* ScNb₂As in Cmcm: isotropic Eliashberg theory in PBEsol superconducting temperature by isotropic Eliashberg theory 0.0 K
* Sr₃N in P6₃/mcm: r2SCAN least plasma energy over polarisations 2.66 eV, share of sunlight that a flat surface absorbs 51 %, plasmonic quality −ε1/ε2 at 633 nm 0.24, reflectance at 633 nm 28 %, contrast of the reflectance between polarisations at 633 nm 29 points
* LiMg₄Au₅Ge₅ in I4̄: r2SCAN, for the best-conducting or the mean polarisation energy of the lowest plasmon for the best-conducting or the mean polarisation 2.54 eV
* defect chalcopyrite HgGa2Se4 in I-4: r2SCAN electronic permittivity by r2SCAN 7.61
* cesium magnesium fluoride in Pm3̄m: r2SCAN+rVV10 density 4.90 g/cm³, energy above competing phases 36 meV/atom, cohesive energy 4.57 eV/atom
* ScMo2AlC2 in P63/mmc: r2SCAN net moment 0.00 μB per atom
* MgZr2Te in Fm-3m: r2SCAN+rVV10 share of sunlight that a flat surface absorbs 25 %, plasmonic quality −ε1/ε2 at 633 nm 1.18, reflectance at 633 nm 75 %, transmittance of daylight through a film 10 nm thick 27 %, contrast of the reflectance between polarisations at 633 nm 0 points
* ordered K₀.₅Na₀.₅CN in R3̄m: r2SCAN+rVV10 energy of formation -0.31 eV per atom